Calculated properties

[TASK] O vacancy near the SiO₂/Si₀.₇₅Ge₀.₂₅(001) interface, Si₀.₇₅Ge₀.₂₅ coherently strained to Si, layer: amorphous SiO₂, distance from interface 2: 4.5 Å, bonded atoms: 2 Si (remark: one site in one model; one charge is only metastable; not converged with the cell's size; the same calculation in HSE06 missed its lab check): (+2/+1) charge transition level above the VBM of Si₀.₇₅Ge₀.₂₅ = -0.70 eV, (+2/0) charge transition level above the VBM of Si₀.₇₅Ge₀.₂₅ = -1.81 eV